First-principles data

r2SCAN + spin-orbit coupling predicts that Rb<sub>2</sub>LiAg<sub>3</sub>F<sub>12</sub> (space group R-3) has a valence spin splitting of 0.00 meV, a valence spin splitting coefficient α of 0.00 eV Å, a conduction spin splitting of 0.00 meV and a conduction spin splitting coefficient α of 0.00 eV Å.

r2SCAN predicts that La<sub>6</sub>CuAg<sub>5</sub> (space group Cmmm) has a colour CIELAB (L*) of 77, a colour CIELAB (a*) of -6, a colour CIELAB (b*) of 5 and a colour CIELAB (C*) of 7.